DFT results

## amorphous InGaZnO$_{4}$, O atom (bonded to 2 In and 1 Ga; 3.58 Å from the defect) at an O vacancy holding one H (charge -1; as H on metal; the missing O was bonded to 2 Ga and 1 Zn; nearest metals In at 2.0 Å, In at 2.1 Å, In at 2.4 Å, Ga at 2.8 Å and Ga at 3.5 Å)
LAK on r²SCAN geometries results
remark: such values missed their lab check; a learned potential made the glass; it may ionize in a larger cell; metals trap two of the electrons, and in HSE06 such forms are almost never as stable as charge +1
¹⁷O quadrupole coupling C_Q (eQV_zz/h): 3.99 MHz